| formula | system | theory | remark | O 1s binding energy shift without final-state effects, relative to the O average in the defect-free film [eV] | initial-state O 1s core-level binding energy shift relative to the same atom in the defect-free structure [eV] |
|---|---|---|---|---|---|
| amorphous InGaZnO_x (In/Ga/Zn molar ratio 2/3/1) | O atom (bonded to 2 In and 1 Ga; 1.91 Å from the defect) at interstitial H (charge -1; as a hydroxyl; nearest metals Ga at 2.5 Å, In at 2.6 Å, In at 2.7 Å, In at 3.0 Å and In at 3.2 Å) | DFT-r2SCAN | not checked against measurements; a learned potential made the glass; it may ionize in a larger cell; metals trap two of the electrons, and in HSE06 such forms are almost never as stable as charge +1; without the cell's charged background, about 0.2 eV higher per unit of positive charge; with the core hole its sign may differ | -0.12 | -0.07 |
| amorphous InGaZnO_x (In/Ga/Zn molar ratio 3/2/1) | O atom (bonded to 2 In and 2 Ga; to 2 In and 1 Ga without the defect; 3.21 Å from the defect) at an O vacancy (charge 0; the missing O was bonded to 2 In and 1 Ga; nearest metals In at 1.7 Å, In at 1.9 Å, Ga at 2.6 Å, Ga at 3.1 Å and Ga at 3.4 Å) | DFT-r2SCAN | not checked against measurements; a learned potential made the glass; with the core hole its sign may differ | -0.14 | 0.01 |
| amorphous indium zinc oxide with an atomic In:Zn ratio of 1:1 | O atom (bonded to 2 In and 2 Zn; 3.14 Å from the defect) at an O vacancy with one H 2.2 Å away (charge -1; as H on metal; the missing O was bonded to 2 In and 1 Zn; the metals nearest to the vacant site are Zn at 1.7 Å, In at 1.7 Å, In at 1.9 Å, Zn at 3.1 Å and Zn at 3.5 Å) | DFT-r2SCAN | not checked against measurements; a learned potential made the glass; it may ionize in a larger cell; metals trap two of the electrons, and in HSE06 such forms are almost never as stable as charge +1; without the cell's charged background, about 0.2 eV higher per unit of positive charge; with the core hole its sign may differ | -0.32 | -0.09 |
| glassy In2O3 | O atom (bonded to 4 In; 3.81 Å from the defect) at an O vacancy holding one H (charge +1; as H on metal; the missing O was bonded to 4 In; nearest metals In at 2.2 Å, In at 2.3 Å, In at 2.3 Å, In at 2.6 Å and In at 3.9 Å) | DFT-r2SCAN | not checked against measurements; a learned potential made the glass; without the cell's charged background, about 0.2 eV higher per unit of positive charge; with the core hole its sign may differ | 0.38 | 0.09 |
| amorphous In-Ga-Zn oxide (In:Ga:Zn = 10:1:1) | O atom (bonded to 2 In and 1 Zn; to 3 In and 1 Zn without the defect; 3.04 Å from the defect) at an O vacancy holding two H (charge 0; as two H on metals; the missing O was bonded to 3 In and 1 Ga; nearest metals Ga at 1.8 Å, In at 2.3 Å, In at 2.4 Å, In at 2.5 Å and In at 3.6 Å) | DFT-r2SCAN | not checked against measurements; a learned potential made the glass; includes a lasting rearrangement of the glass; with the core hole its sign may differ | -0.58 | -0.19 |
| amorphous In-Ga oxide (In:Ga = 1:2) | O atom (bonded to 1 In and 2 Ga; 3.02 Å from the defect) at an O vacancy holding one H (charge -1; as H on metal; the missing O was bonded to 3 Ga; nearest metals Ga at 2.0 Å, Ga at 2.0 Å, Ga at 2.6 Å, In at 3.2 Å and Ga at 3.3 Å) | DFT-r2SCAN | not checked against measurements; a learned potential made the glass; metals trap two of the electrons, and in HSE06 such forms are almost never as stable as charge +1; without the cell's charged background, about 0.2 eV higher per unit of positive charge; with the core hole its sign may differ | 0.23 | -0.19 |
| amorphous gallium zinc oxide with an atomic Ga:Zn ratio of 5:1 | O atom (bonded to 3 Ga and 1 Zn; 3.28 Å from the defect) at interstitial H (charge -1; as H on metal; nearest metals Ga at 1.6 Å, Zn at 2.0 Å, Ga at 3.1 Å, Zn at 3.1 Å and Zn at 3.2 Å) | DFT-r2SCAN | not checked against measurements; a learned potential made the glass; usually not the lowest form at this charge; includes a lasting rearrangement of the glass; without the cell's charged background, about 0.2 eV higher per unit of positive charge; with the core hole its sign may differ | 0.54 | 0.02 |
| amorphous Ga-Zn oxide (Ga:Zn = 2:1) | O atom (bonded to 3 Ga; 3.65 Å from the defect) at interstitial H (charge -1; as a hydroxyl; nearest metals Ga at 2.4 Å, Zn at 2.6 Å, Zn at 2.7 Å, Zn at 3.1 Å and Ga at 3.2 Å) | DFT-r2SCAN | not checked against measurements; a learned potential made the glass; metals trap two of the electrons; without the cell's charged background, about 0.2 eV higher per unit of positive charge; with the core hole its sign may differ | 0.42 | 0.18 |
| amorphous indium zinc oxide with an atomic In:Zn ratio of 2:1 | O atom (bonded to 3 In; to 3 In and 1 Zn without the defect; 2.81 Å from the defect) at interstitial H (charge -1; as a hydroxyl; nearest metals Zn at 2.5 Å, Zn at 2.6 Å, Zn at 2.6 Å, In at 2.7 Å and In at 2.8 Å) | DFT-r2SCAN | not checked against measurements; a learned potential made the glass; it may ionize in a larger cell; metals trap two of the electrons, and in HSE06 such forms are almost never as stable as charge +1; without the cell's charged background, about 0.2 eV higher per unit of positive charge; with the core hole its sign may differ | -0.10 | -0.27 |
| amorphous indium gallium oxide with an atomic In:Ga ratio of 1:1 | O atom (neighbours Ga at 1.98 Å (which has 5 O), In at 2.03 Å (4 O), In at 2.16 Å (5 O); 2.78 Å from the defect) at an O vacancy (charge +2; the missing O was bonded to 1 In and 2 Ga; nearest metals In at 2.4 Å, Ga at 2.9 Å, In at 3.3 Å, Ga at 3.4 Å and Ga at 3.5 Å) | DFT-r2SCAN | not checked against measurements; a learned potential made the glass; includes a lasting rearrangement of the glass; without the cell's charged background, about 0.2 eV higher per unit of positive charge; with the core hole its sign may differ | 0.20 | 0.38 |
| amorphous InGaZnO_x (In/Ga/Zn molar ratio 2/1/3) | O atom (bonded to 1 In and 2 Zn; 2.81 Å from the defect) at interstitial H (charge -1; as a hydroxyl; nearest metals Zn at 2.2 Å, In at 2.4 Å, In at 2.6 Å, Zn at 2.7 Å and Zn at 2.8 Å) | DFT-r2SCAN | not checked against measurements; a learned potential made the glass; it may ionize in a larger cell; metals trap two of the electrons, and in HSE06 such forms are almost never as stable as charge +1; without the cell's charged background, about 0.2 eV higher per unit of positive charge; with the core hole its sign may differ | -0.60 | -0.27 |
| amorphous indium zinc oxide with an atomic In:Zn ratio of 1:3 | O atom (bonded to 4 Zn; 3.88 Å from the defect) at an O vacancy holding two H (charge 0; as two H on metals; the missing O was bonded to 3 In and 1 Zn; nearest metals In at 1.7 Å, Zn at 2.3 Å, In at 2.4 Å, In at 2.7 Å and In at 3.6 Å) | DFT-r2SCAN | not checked against measurements; a learned potential made the glass; with the core hole its sign may differ | -0.21 | -0.03 |